Q: What does DFT-r2SCAN give for P2O5 in C2/c?
A: The self-trapping energy for holes is 1.17 eV and the hole polaron level above the VBM is 2.76 eV.

Q: What does DFT-r2SCAN give for Ta3BiO9 in P21/m?
A: The self-trapping energy for holes is 0.65 eV and the hole polaron level above the VBM is 2.01 eV.